First-principles data

zinc oxide (ZnO), (Cu_Zn + V_Zn) complex, net spin 4 μB at charge +1 and 3 μB at charge 0 by r²SCAN (remark: the spin is unsure; one charge would lose its carrier to a band; such barriers missed their lab check, and real ones can be far lower) → Marcus capture barrier (electron capture at charge +1) 1.46 eV, classical capture barrier from the configuration-coordinate curves (hole capture at charge 0) 0.15 eV, Marcus capture barrier (hole capture at charge 0) 0.14 eV
theta-Al2O3, N_O, on the O site with 4 Al neighbours at a mean 1.93 Å, net spin 1 μB at charge 0 and 0 μB at charge -1, in a metastable form at charge 0 by r²SCAN (remark: from an extrapolated curve; such barriers missed their lab check, and real ones can be far lower) → Marcus capture barrier (electron capture at charge 0) 1.59 eV, classical capture barrier from the configuration-coordinate curves (hole capture at charge -1) 0.00 eV, Marcus capture barrier (hole capture at charge -1) 0.01 eV
beta-Si3N4 (space group P63/m), vacancy of Si next to interstitial H, net spin 0 μB at charge +1 and 1 μB at charge 0, in a metastable form at charge 0 by DD-r2SCAN (remark: the same atoms are lower as another defect; other motions may carry the capture; such barriers missed their lab check, and real ones can be far lower) → Marcus capture barrier (electron capture at charge +1) 2.08 eV
bixbyite In2O3 (space group Ia-3), Mg_In, on the In site with 6 O neighbours at a mean 2.19 Å, net spin 2 μB at charge +1 and 1 μB at charge 0 by DD-r2SCAN (remark: the same atoms are lower as another defect; from an extrapolated curve; such barriers missed their lab check, and real ones can be far lower) → Marcus capture barrier (electron capture at charge +1) 0.45 eV
monoclinic HfO2 (space group P21/c), W on Hf's site next to interstitial H, net spin 1 μB at charge +2 and 2 μB at charge +1, in a metastable form at charge +1 by r²SCAN (remark: the spin is unsure; the pair isn't bound at some charges; the host also self-traps holes; such barriers missed their lab check, and real ones can be far lower) → Marcus capture barrier (hole capture at charge +1) 0.80 eV
Si, (Al_Si + Pt_Si) complex, net spin 0 μB at charge +1 and 1 μB at charge 0 by r²SCAN (remark: such barriers missed their lab check, and real ones can be far lower) → Marcus capture barrier (electron capture at charge +1) 0.64 eV, classical capture barrier from the configuration-coordinate curves (hole capture at charge 0) 0.04 eV, Marcus capture barrier (hole capture at charge 0) 0.03 eV
zinc-blende GaAs (space group F-43m), Sn on As's site, net spin 1 μB at charge 0 and 0 μB at charge -1 by HISS (remark: from an extrapolated curve; such barriers missed their lab check, and real ones can be far lower) → Marcus capture barrier (electron capture at charge 0) 1.91 eV, classical capture barrier from the configuration-coordinate curves (hole capture at charge -1) 0.05 eV, Marcus capture barrier (hole capture at charge -1) 0.01 eV
anatase TiO2 (space group I41/amd), Cr on Ti's site, net spin 1 μB at charge +3 and 2 μB at charge +2 by HSE06 (remark: the same atoms are lower as another defect; the spin is unsure; the carrier changes its orbital on the way; such barriers missed their lab check, and real ones can be far lower) → Marcus capture barrier (electron capture at charge +3) 0.83 eV
C (space group Fd-3m), Be on C's site next to a vacancy of C, net spin 2 μB at charge -2 and 1 μB at charge -3 by HSE06 (remark: an unsure charge correction; such barriers missed their lab check, and real ones can be far lower) → Marcus capture barrier (electron capture at charge -2) 0.10 eV
4H-SiC, (Mg_Si + Si_C) complex, on the quasi-cubic site of C and the quasi-cubic site of Si, net spin 2 μB at charge +2 and 1 μB at charge +1, in a metastable form at charge +1 by HISS (remark: one charge is never the lowest (negative U); it has rearranged away from the named sites; such barriers missed their lab check, and real ones can be far lower) → Marcus capture barrier (electron capture at charge +2) 0.53 eV, classical capture barrier from the configuration-coordinate curves (hole capture at charge +1) 2.42 eV, Marcus capture barrier (hole capture at charge +1) 2.45 eV
m-ZrO2, Pt_Zr, net spin 0 μB at charge 0 and 1 μB at charge -1 by r²SCAN (remark: one charge is never the lowest (negative U); such barriers missed their lab check, and real ones can be far lower) → Marcus capture barrier (electron capture at charge 0) 0.01 eV
monoclinic Ga2O3, (S_O + V_Ga) complex, on the Ga site with 4 O neighbours at a mean 1.84 Å and the O site with 3 Ga neighbours at a mean 1.87 Å, net spin 0 μB at charge +3 and 1 μB at charge +2 by HISS (remark: it has rearranged away from the named sites; the same atoms are lower as another defect; one charge is never the lowest (negative U); the host also self-traps holes; from an extrapolated curve; such barriers missed their lab check, and real ones can be far lower) → Marcus capture barrier (hole capture at charge +2) 0.75 eV
hexagonal La2O3 (space group P-3m1), Ni_La, net spin 1 μB at charge -2 and 0 μB at charge -3 by r²SCAN (remark: it has rearranged away from the named sites; the carrier changes its orbital on the way; the host also self-traps holes; such barriers missed their lab check, and real ones can be far lower) → Marcus capture barrier (hole capture at charge -3) 0.95 eV
hafnium zirconium oxide (HfZrO4) (space group Pc), (Ga_Hf + V_O) complex, on the O site with 2 Hf + 1 Zr neighbours at a mean 2.11 Å, net spin 0 μB at charge +1 and 1 μB at charge 0, in a metastable form at charge +1 by r²SCAN (remark: one charge is never the lowest (negative U); such barriers missed their lab check, and real ones can be far lower) → Marcus capture barrier (electron capture at charge +1) 0.00 eV
magnesium oxide (MgO), Os_Mg, net spin 0 μB at charge 0 and 1 μB at charge -1 by DD-r2SCAN (remark: from an extrapolated curve; such barriers missed their lab check, and real ones can be far lower) → Marcus capture barrier (electron capture at charge 0) 0.11 eV
gallium phosphide (GaP), As_Ga, net spin 0 μB at charge +2 and 1 μB at charge +1 by DD-r2SCAN (remark: the same atoms are lower as another defect; such barriers missed their lab check, and real ones can be far lower) → Marcus capture barrier (electron capture at charge +2) 1.92 eV, classical capture barrier from the configuration-coordinate curves (hole capture at charge +1) 0.33 eV, Marcus capture barrier (hole capture at charge +1) 0.26 eV